Simulation summary

formula, space group, method, remark, KTaO₃–LiTaO₃ mixing energy (Pm3̄m endmembers as reference) [meV/atom]
KLiTa₂O₆, Fm3̄m, BLYP, doubtful: the cell and its end members may not have kept one structure, 4.641